[HISS] FrAgSnCl5F (P1, no. 1): transverse speed of sound in a polycrystal = 1.053 km/s, elastic Debye temperature = 110.3 K